[HSEsol+SOC] LaYBi in I4/mmm, (100) surface, 8.9 Å film: density of states N(E) averaged over approximately EF ± 0.2 eV = 0.949 states/eV per atom